First-principles data

| compound | system | functional | remark | activation barrier from the adsorbed reactant [eV] |
|---|---|---|---|---|
| the reaction cyclo[C(CH2CH3)CH2CH2CHCH]* → EtCpH* + H* on Mo(110) | EtCpH: 1-ethylcyclopentadiene | r2SCAN+rVV10//rev-vdW-DF2 | the same calculation in rev-vdW-DF2 missed its lab check | 0.22 |
| splitting of surface-bound BH into adsorbed boron and hydrogen atoms on Ru(101̄5) | - | RPBE//rev-vdW-DF2 | - | 0.18 |